First-principles data

crystal  case  functional  remark  result
gaseous RuI3⁺  quintet, cation of: ruthenium triiodide  ωB97M-V//ωB97X-D3(BJ)  a ground state's spin is unsure  triplet–quintet electronic energy gap, E(triplet) − E(quintet) -0.07 eV
InAs:C (F-43m, [C] = 1.1×10²¹ cm⁻³, 6.25% of the In sublattice)  periodic array of neutral dopants, at the undoped r2SCAN+rVV10 lattice, no spin-orbit coupling  LAK on r²SCAN geometries  not checked against measurements; its carriers are neither clearly free nor bound; the conduction band edge is ill-defined  dopant-induced shift of the lowest CBM sublevel -0.708 eV; spectral weight of the lowest level of the split conduction band edge 66 %; energy shift on doping of the second-lowest component of the split conduction band minimum 1.269 eV; spectral weight carried by the second-lowest level arising from the conduction-band-edge splitting 30 %
product complex of the gas-phase silylation Ru(acac)2(CO)2 + Si2H6 → Ru(SiH3)(acac)(CO)2 + SiH3OC(CH3)(CHC(CH3)(O))  singlet; acac: acetylacetonate  ωB97X-D3(BJ)  -  r(Ru–O) of the scissile bond 2.17 Å; Ru–O Mayer BO (bond cleaved in the reaction) 0.22; scissile Si–Si bond distance 3.93 Å; Mayer index for the Si–Si bond that undergoes scission 0.00; ruthenium–silicon distance for the bond that the reaction forms 2.36 Å; Mayer bond order of the new Ru–Si bond made by the reaction 0.98
InGaZnO₄ in a low-density amorphous state at 4.75 g/cm³  Ga atom (bonded to 4 O at 1.81 to 1.89 Å) (the lower in coupling of 2 such), defect-free, quenched sample 7  HSE06 on r²SCAN geometries  such values missed their lab check; a learned potential made the glass  ⁷¹Ga C_Q -17.7 MHz